Calculated properties

Calculations on trigonal TiMoSSe₃ (P3m1) (+0.8% biaxial strain in the (0001) plane) with DFT-LDA yield a DOS within ~0.2 eV of EF of 0.341 states/eV per atom, a strain energy of 1.685 meV per atom and an average in-plane normal stress (+ tensile, − compressive) of 1.633 GPa.
Calculations on Nb2Mo (Cmcm) with HSEsol+SOC yield a DOS within ~0.2 eV of EF of 0.638 states/eV per atom.
With r2SCAN+SOC, we obtain for Ti3HfCN3 (P4/mmm) a DOS within ~0.2 eV of EF of 0.377 states/eV per atom.
With DFT-LDA, we obtain for cubic ScAgCuSi (F4̄3m) (on the lattice of ScAgCuAl) a DOS within ~0.2 eV of EF of 0.310 states/eV per atom and an average vF of 7.465 10⁵ m/s.
Calculations on orthorhombic Y₂Cu₂Zn (Immm) with HSE03 yield a DOS within ~0.2 eV of EF of 0.668 states/eV per atom.
Calculations on cubic LiMoOsAl (F4̄3m) (-2.4% biaxial strain in the (001) plane) with DFT (r2SCAN) yield a DOS within ~0.2 eV of EF of 0.096 states/eV per atom, a strain energy of 13.57 meV per atom and an average in-plane normal stress (+ tensile, − compressive) of -6.530 GPa.
With hybrid DFT (HSE06), we obtain for tetragonal NbZn₂Al₃ (P4/mmm) a DOS within ~0.2 eV of EF of 0.285 states/eV per atom.
With hybrid DFT (HSE06), we obtain for V2SiSb3 (P-4m2) a DOS within ~0.2 eV of EF of 0.310 states/eV per atom.
Calculations on Pd2AgSn (P4/mmm) (on the lattice of Au2AgSn) with DFT (r2SCAN) yield a DOS within ~0.2 eV of EF of 0.374 states/eV per atom, a directionally averaged bare plasma frequency of 5.831 eV, a Drude ħω_p (ab-plane component) of 6.462 eV, a c-axis unscreened plasma energy of 4.299 eV, a direction-averaged ρλ of 12.19 10⁻¹⁶ Ω m² and a resistivity–mean free path product in the basal plane of 10.02 10⁻¹⁶ Ω m².
With DFT (r2SCAN), we obtain for rhombohedral SiZrCN (R3m) (on the lattice of AlZrCN) a DOS within ~0.2 eV of EF of 0.324 states/eV per atom and an average vF of 5.280 10⁵ m/s.
Calculations on cubic ScCdNi₄ (F4̄3m) (+2% uniaxial strain along [001]) with DFT (r2SCAN) yield a DOS within ~0.2 eV of EF of 0.632 states/eV per atom, a strain energy of 2.709 meV per atom and a stress along the uniaxial loading direction (positive for tension) of 3.268 GPa.
Calculations on tetragonal ordered Mo₀.₆₂₅W₀.₃₇₅ (P4/mmm) with DFT (r2SCAN) yield a DOS within ~0.2 eV of EF of 0.458 states/eV per atom.